Simulation summary

Crystal	Symmetry	Case	Method	Result
Hf2PdSi2	Immm	at 3 GPa	HSEsol	calculated band gap 0.00 eV
CuCl3	C2/m	-3.6% uniaxial strain along [001], other dimensions held	r²SCAN+D3(BJ)	highest zone-centre vibration of the computed cell 302.7 cm⁻¹; largest spin moment on one atom 0.778 μB; energy relative to the unstrained cell 2.768 meV/atom; uniaxial stress, positive in tension -1.239 GPa